Computed values

With r2SCAN-D4/SMD//B3LYP-D4, we obtain for the aqueous reaction H3PO4 + [B(OH)3(OSiH3)]⁻ → [P(O)(OH)2(OB(OH)3)]⁻ + SiH3(OH) (pure water as a continuum only, non-dissociated solutes at 1 mol/L) (remark: checked against only a few measurements) a ΔG of reaction (25 °C) of -44.1 kJ/mol.
With DD-PBE0 on r2SCAN geometries, we obtain for an excess Ru atom dissolved in OSG (SiCOH) with 1 methyl : 3 Si (q = 0, ensemble mean over amorphous models, lowest-energy site in each) (remark: not checked against measurements; the glass is a bond-switching model; this method may prefer other sites) an E_sol vs. isolated Ru atom of -0.52 eV.